We ran r2SCAN + spin-orbit coupling on orthorhombic ScGeSe<sub>3</sub> (Cmc2<sub>1</sub>, #36) (remark: The undoped crystal's own electrons and holes change the coefficient by 10 μV/K or more up to 10²¹ per cm³ at 300 K, up to 10²¹ at 600 K and up to 10²¹ at 900 K, and the second set's often at heavier doping and lower temperature too. Those values, of which some even have their sign reversed, hang on the overlap, and on giving electrons and holes the same relaxation time. r2SCAN can close a real gap. HSE06 gives these bands no gap) and found that its relaxation-time-normalized electrical conductivity of the undoped crystal parallel to the c axis at room temperature is 210 ×10¹⁸ per Ω m s, its relaxation-time-normalized electrical conductivity of the undoped crystal parallel to the c axis at 600 K is 200 ×10¹⁸ per Ω m s and its relaxation-time-normalized electrical conductivity of the undoped crystal parallel to the c axis at 900 K is 200 ×10¹⁸ per Ω m s.

We ran r2SCAN + spin-orbit coupling on In3AlN4 (Cm) (remark: The undoped crystal's own electrons and holes change the coefficient by 10 μV/K or more up to 10¹⁹ per cm³ at 900 K, and the second set's often at heavier doping and lower temperature too. Those values, of which some even have their sign reversed, hang on the gap, and on giving electrons and holes the same relaxation time. r2SCAN usually makes a gap too narrow. HSE06 gives these bands a gap of 1.42 eV) and found that its undoped electrical conductivity over relaxation time along the best-conducting direction at 600 K is 0.0047 ×10¹⁸ per Ω m s, its undoped electrical conductivity over relaxation time along the best-conducting direction at 900 K is 0.094 ×10¹⁸ per Ω m s, its second-largest eigenvalue of the σ/τ tensor at zero doping and 600 K is 0.0041 ×10¹⁸ per Ω m s, its second-largest eigenvalue of the σ/τ tensor at zero doping and 900 K is 0.087 ×10¹⁸ per Ω m s, its intrinsic conductivity per relaxation time σ/τ at 600 K along the least conductive axis is 0.0038 ×10¹⁸ per Ω m s and its intrinsic conductivity per relaxation time σ/τ at 900 K along the least conductive axis is 0.081 ×10¹⁸ per Ω m s.